Calculated properties

* Pb3ZnSe4 [R-3m]: PET-MAD-S 1.6 (machine-learned potential) atomic volume 26.5 Å³ per atom
* LiZnPS₄ (lithium zinc thiophosphate) [I4̄, tetragonal]: r²SCAN (remark: without LO-TO splitting) ω_max(Γ) 548 cm-1
* Ag₃In₃Bi₂ [Pm, monoclinic], pressurized to 6 GPa: PBEsol atomic volume 21.7 Å³ per atom
* PbWO₅ [Pm, monoclinic]: PBEsol formation energy from the elements -1.50 eV/atom
* HfNbTi₂Si₄ [Pmmm, orthorhombic], pressurized to 2.5 GPa: PBEsol average DOS within approximately ±0.2 eV of the Fermi level 0.551 states/eV per atom
* Ba₂TiNbO₆ [P4/mmm, tetragonal]: MACE-MPA-0 (machine-learned potential) lowest zone-center optical phonon frequency (negative if imaginary) -98.31 cm-1
* AuCuSn₂ [P3m1, trigonal], -3.6% (0001) biaxial strain: optB88-vdW atomic volume 20.9 Å³ per atom
* HgCd2Te3 [P3m1]: PBE+D3 C44 8.77 GPa, Poisson's ratio from the Hill-averaged bulk and shear moduli 0.370, longitudinal sound speed in the polycrystalline material 2.857 km/s, transverse elastic wave velocity in the polycrystal 1.299 km/s, θD from elastic constants 132.5 K
* ScInN₂ [R3̄m, rhombohedral], ε_[0001] = +3%, uniaxial: GW (G0W0 from PBE) calculated bandgap 2.33 eV
* LiInO₂ (lithium indate) [R3̄m, rhombohedral]: PBE calculated density 5.643 g/cm³, mean distance to the closest neighbouring atom 2.232 Å, a 3.212 Å, lattice constant c 15.19 Å, mean Li-site bond distance (CN = 6) 2.274 Å
* anatase titanium(IV) oxide, ε_[001] = +2.4%, uniaxial: PBEsol E_strain 2.048 meV atom⁻¹, uniaxial stress σ (positive in tension) 2.470 GPa
* Al₄As₃Sb [Cm, monoclinic]: MS2 (remark: doubtful: it includes the strain energy of another functional's geometry) formation energy from the elements -0.48 eV/atom